DFT results

1. Cs2CuF4 [No. 139], bands: r2scan: DFT-r2SCAN frontier d-band width 1.95 eV, largest hopping integral in the frontier d bands 0.304 eV, electronic dimensionality from the connectivity of the dominant hopping integrals 2, variation in orbital energy among the frontier d orbitals 1.31 eV
2. LiAlO2 [C2/m]: DFT-r2SCAN ρ 3.50 g/cc, ΔE vs. competing phases 19 meV per atom, cohesive energy Ec 5.66 eV per atom; vs experiment: LiAlO2 (γ, P41212): density = 2.55 g/cm³
3. LaCu2BS4 [No. 121]: DFT-r2SCAN enthalpy of formation -1.06 eV per atom
4. BaZnRuO5 [No. 2]: DFT-r2SCAN average volume per atom 13.1 Å³/atom
5. Li2Cu2O3 [No. 12]: DFT-r2SCAN ρ 4.68 g/cc, cohesive energy Ec 4.06 eV per atom
6. KSrPdSb [No. 40]: DFT-HSE06 calculated smallest direct gap 0.76 eV
7. RuNb3Se6 [No. 182]: DFT (LDA) average volume per atom 18.5 Å³/atom
8. CsRbPtAs2 [No. 87]: DFT-HSE06 calculated Eg 1.34 eV
9. SrY2S4 [No. 62]: r2SCANh calculated Eg 2.82 eV; vs experiment: band gap = 3.1 eV (orthorhombic)
10. MnFeP2 [No. 26]: DFT-r2SCAN average volume per atom 11.8 Å³/atom
11. Tl2IBr [R-3m]: r2SCAN+rVV10 calculated smallest direct gap 2.27 eV
12. CdSnSb2 [No. 26]: DFT-HSE06 calculated Eg 0.00 eV